Calculated properties

V4C3 (11-20) (#166), 7.2 Å film; SevenNet-0 (machine-learned potential); γ_surf 2.98 J/m^2
La3FeAl3Si2 (10-10) (#189), 18.3 Å film; r2SCAN+rVV10; γ_surf 1.22 J/m^2
La2NiGa6 (111) (#225), 5.1 Å film; SevenNet-0 (machine-learned potential); γ_surf 0.84 J/m^2
Sc4Ag2InAl (R-3m), (10-10) surface, 7.0 Å film; DFT (LDA) (remark: doubtful: it includes the strain energy of another functional's geometry); γ_surf 1.56 J/m^2
MgHf2Ir3 (P4/mmm), (101) surface, 9.0 Å film; HSEsol (remark: doubtful: it includes the strain energy of another functional's geometry); γ_surf 2.56 J/m^2
Fe2Pt2PdNi2 (100) (#12), 8.1 Å film; DFT-r2SCAN; γ_surf 2.25 J/m^2
scheelite-type sodium rhenate(VII), (001) surface, 11.5 Å film; SevenNet-l3i5 (machine-learned potential); γ_surf 0.16 J/m^2
Na2IrO4 (001) (#12), 10.4 Å film; vdW-DF-cx (remark: doubtful: it includes the strain energy of another functional's geometry); γ_surf 0.58 J/m^2